amorphous In-Ga-Zn oxide (In:Ga:Zn = 2:3:1), O atom (bonded to 1 In, 1 Ga and 2 Zn; 3.06 Å from the defect) at an O vacancy (charge 0; the missing O was bonded to 1 In and 3 Ga; nearest metals In at 1.8 Å, Ga at 2.0 Å, Ga at 2.3 Å, Ga at 2.3 Å and Zn at 3.5 Å)
functional: LAK on r2SCAN geometries
remark: such values missed their lab check; a learned potential made the glass
C_Q(¹⁷O): -2.87 MHz

a-InGaZnO4 at a low density of 5.24 g/cm³, O atom (bonded to 2 In and 1 Zn; 2.88 Å from the defect) at interstitial H (charge -1; as H on metal; nearest metals In at 1.8 Å, In at 2.9 Å, Zn at 3.3 Å, In at 3.4 Å and Zn at 3.5 Å)
functional: r2SCAN
remark: such values missed their lab check; a learned potential made the glass; usually not the lowest form at this charge
C_Q(¹⁷O): 4.16 MHz
quadrupole asymmetry parameter η: 0.53